- orthorhombic Ag2 Ba1 Ge1 S4 (I222): DFT (PBEsol) E_f -0.81 eV per atom
- orthorhombic Ag2 Ge1 S1 Se2 (Cmc2_1): PET-OMAD-S (machine-learned potential) atomic volume 23.5 Å^3/atom
- trigonal Ga2 In1 Pt2 Sc1 (P-3m1): SCAN (remark: doubtful: it includes the strain energy of another functional's geometry) E_f -0.88 eV per atom
- monoclinic ordered Al0.25Ga0.75P0.25Sb0.625As0.125 (Cm): DFT (r2SCAN) (remark: doubtful: the gap is so narrow that the bands may be inverted) harmonic mean of the directional hole effective masses 0.129 m_0
- Zn2CdBe4STe6 (Cm): PET-MAD-S 1.6 (machine-learned potential) Voigt–Reuss–Hill shear modulus 30.63 GPa, Young's modulus E in the Hill approximation 77.05 GPa, Voigt-Reuss-Hill Poisson ratio ν_VRH 0.258, polycrystalline longitudinal elastic wave velocity v_l 4.235 km s⁻¹, transverse wave speed c_T in a polycrystalline solid 2.420 km s⁻¹, θ_D from the mean sound velocity 275.9 K
- orthorhombic Ag5 Co1 (Cmmm): DFT (r2SCAN) (remark: not the ground state) atomic volume 16.5 Å^3/atom
- tetragonal Co2 Ga2 Ir1 Ni3 (P-4m2): DFT (PBEsol) E_f -0.22 eV per atom
- rhombohedral ordered In0.375Al0.625P0.75As0.25 (R3m): PET-OMAD-S (machine-learned potential) lowest optical phonon frequency at Γ (imaginary shown as negative) 31.00 cm^-1